1. cubic Cs2CdZnF6 (space group Fm-3m): r²SCAN ΔE(VB1–VB2) 0.00 eV
2. trigonal PbCu2SiS4 (space group P3_221): r²SCAN ΔE(VB1–VB2) 0.00 eV
3. Cs3Dy3HfS8 (space group R-3m): r²SCAN+rVV10 ΔE(VB1–VB2) 0.00 eV
4. orthorhombic DyAgSe2 (space group P2_12_12_1): r²SCAN ΔE(VB1–VB2) 0.25 eV
5. hexagonal Na3Sr3SbAs2 (space group P-62m): r²SCAN+rVV10 ΔE(VB1–VB2) 0.15 eV
6. CaReO3 (space group Imm2): r²SCAN ΔE(VB1–VB2) 0.13 eV
7. ThCu2P2 (space group P-3m1): r²SCAN ΔE(VB1–VB2) 0.00 eV
8. orthorhombic CsRbC2 (space group Pnma): r²SCAN ΔE(VB1–VB2) 0.00 eV
9. tetragonal CsSrH2F (space group P4/mmm): r²SCAN ΔE(VB1–VB2) 0.00 eV
10. MgHg4S5 (space group P3m1): r²SCAN+rVV10 ΔE(VB1–VB2) 0.00 eV
11. orthorhombic Sr2ScAlO5 (space group Ima2): r²SCAN ΔE(VB1–VB2) 0.06 eV
12. hexagonal KCe2N3 (space group P6_3/mmc): r²SCAN ΔE(VB1–VB2) 0.00 eV